First-principles data

Compound & Space group & System & Method & Result \\
\hline
CaAl2SiO6 & No. 9 & - & r2SCAN meta-GGA & lattice constant a 9.631 angstrom; cell parameter along the b axis 8.631 angstrom; cell parameter along the c axis 5.268 angstrom \\
Pb3Sn2SeTe4 & No. 139 & (110) surface plane, 9.5 Å film & HISS & calculated bandgap energy 0.88 eV \\
Cd2Hg3S2Se3 & Cm & - & DFT (PBEsol) & excess enthalpy over a mechanical mixture of Cm Cd5S2Se3 and Cm Hg5S2Se3 3.869 meV/atom \\
Mg2CdZnO4 & No. 6 & - & RS-DDH & calculated width of the largest electronic gap close to EF 3.668 eV; calculated highest occupied to lowest unoccupied eigenvalue gap 3.668 eV \\
SrAgCu & No. 119 & - & DFT (PBEsol) & wavenumber of the lowest-lying optical phonon at the Brillouin zone centre (negative if imaginary) 69.48 cm^-1 \\
Hf2AsP & No. 166 & Ta atom occupying a Hf lattice site, 1 in 32 & MACE-MPA-0 (machine-learned potential) & substitutional energy 1.45 eV \\
FePd3Cu & No. 63 & (100) surface plane, 5.8 Å film & r2SCAN meta-GGA & electronic DOS in a window of about ±0.2 eV centered on the Fermi energy 0.596 states/eV per atom; spin polarization P close to the Fermi level -66.05 %; maximum site-projected spin moment 3.611 μ_B \\
K2CdSiTe4 & No. 121 & (100) surface plane, 8.5 Å film & DFT (PBEsol) & calculated bandgap energy 1.60 eV \\